## am-InGaZnO4, O atom (of a hydroxyl; neighbours Zn at 1.93 Å (which has 4 O), In at 2.13 Å (6 O), Zn at 2.17 Å (5 O); H at 0.979 Å; 0.98 Å from the defect) at interstitial H (charge +1; as a hydroxyl; nearest metals Zn at 2.2 Å, Zn at 2.4 Å, In at 2.5 Å, Ga at 2.7 Å and Ga at 2.8 Å)
HSE06 on r2SCAN geometries results
remark: such values missed their lab check; a learned potential made the glass
quadrupole coupling C_Q of ¹⁷O: -4.67 MHz
field-gradient asymmetry η: 0.61